Computed values

With r²SCAN, we obtain for Rb2SrP4O12 in I-4 a shortest P–O bond length of 1.48 Å, a shortest Sr–O bond length of 2.54 Å and a shortest Rb–O bond length of 2.88 Å.